{"compound": "LaSrO4", "space_group": "Cm", "method": "TPSS", "remark": "doubtful: the average over energy may be far from the value at the Fermi level itself, and can even change the other way", "density of states within about 0.2 eV of the Fermi energy [states/eV per atom]": 1.172}
{"compound": "Al2Ni3Mo", "space_group": "P4/mmm", "method": "hybrid DFT (HSE06)", "density of states within about 0.2 eV of the Fermi energy [states/eV per atom]": 0.411, "VRH shear modulus G [GPa]": 89.27, "E_VRH [GPa]": 233.2, "second-order elastic constant C11 [GPa]": 287.2, "second-order elastic constant C12 [GPa]": 151.0, "second-order elastic constant C13 [GPa]": 169.4}
{"compound": "Hf4AsSnN2", "space_group": "P-6m2", "method": "r²SCAN+rVV10", "density of states within about 0.2 eV of the Fermi energy [states/eV per atom]": 0.274}
{"compound": "PdFe4Ta", "space_group": "F-43m", "method": "hybrid DFT (HSE06)", "density of states within about 0.2 eV of the Fermi energy [states/eV per atom]": 0.577, "spin polarization around the Fermi energy [%]": -22.42, "highest spin moment of any atom [μB]": 3.006}
{"compound": "La2Cu2GeSn", "space_group": "P-6m2", "method": "PBEsol+SOC", "remark": "doubtful: the average over energy may be far from the value at the Fermi level itself, and can even change the other way", "density of states within about 0.2 eV of the Fermi energy [states/eV per atom]": 0.396}
{"compound": "BiTe", "space_group": "Fm-3m", "method": "TM", "density of states within about 0.2 eV of the Fermi energy [states/eV per atom]": 0.814, "average vF [10⁵ m/s]": 11.62}
{"compound": "Al2CaSr", "space_group": "Amm2", "method": "DFT (LDA)", "density of states within about 0.2 eV of the Fermi energy [states/eV per atom]": 0.552, "average vF [10⁵ m/s]": 4.933}
{"compound": "RhIr", "space_group": "P-6m2", "method": "LAK", "density of states within about 0.2 eV of the Fermi energy [states/eV per atom]": 1.506, "average vF [10⁵ m/s]": 4.035}